Simulation summary

Formula & Space group & Method & Result \\
\hline
lithium calcium hexafluoroaluminate & P$\bar{3}$1c, trigonal & DFT-r2SCAN & rms displacement along one axis at 0 K (Li) 0.085 Å; rms displacement along one axis at 0 K (Ca) 0.048 Å; rms displacement along one axis at 0 K (Al) 0.046 Å; rms displacement along one axis at 0 K (F) 0.062 Å \\
Ti$_4$GeSi$_3$ & P2$_1$/m, monoclinic & DFT-r2SCAN & rms displacement along one axis at 0 K (Ti) 0.040 Å; rms displacement along one axis at 0 K (Ge) 0.036 Å; rms displacement along one axis at 0 K (Si) 0.045 Å \\
MgMnVF$_6$ & P4$_2$nm, tetragonal & r2SCAN+U & rms displacement along one axis at 0 K (Mg) 0.051 Å; rms displacement along one axis at 0 K (Mn) 0.044 Å; rms displacement along one axis at 0 K (V) 0.041 Å; rms displacement along one axis at 0 K (F) 0.063 Å \\
Ba2MnZrO6 & Fm-3m & r2SCAN+U & rms displacement along one axis at 0 K (Ba) 0.033 Å; rms displacement along one axis at 0 K (Mn) 0.034 Å; rms displacement along one axis at 0 K (Zr) 0.031 Å; rms displacement along one axis at 0 K (O) 0.056 Å \\
alpha-tungsten silicide & - & DFT-r2SCAN & rms displacement along one axis at 0 K (W) 0.024 Å; rms displacement along one axis at 0 K (Si) 0.044 Å \\
Pb$_3$AlF$_9$·H$_2$O & P$\bar{1}$, triclinic & DFT-r2SCAN & rms displacement along one axis at 0 K (Pb) 0.037 Å; rms displacement along one axis at 0 K (Al) 0.047 Å; rms displacement along one axis at 0 K (O) 0.072 Å; rms displacement along one axis at 0 K (H) 0.138 Å; rms displacement along one axis at 0 K (F) 0.071 Å \\
AgAuAl$_2$Te$_4$ & I$\bar{4}$, tetragonal & r2SCAN+rVV10 & rms displacement along one axis at 0 K (Ag) 0.053 Å; rms displacement along one axis at 0 K (Au) 0.051 Å; rms displacement along one axis at 0 K (Al) 0.055 Å; rms displacement along one axis at 0 K (Te) 0.042 Å \\
CuMnVS$_4$ & Imma, orthorhombic & DFT-r2SCAN & rms displacement along one axis at 0 K (Cu) 0.046 Å; rms displacement along one axis at 0 K (Mn) 0.043 Å; rms displacement along one axis at 0 K (V) 0.047 Å; rms displacement along one axis at 0 K (S) 0.049 Å \\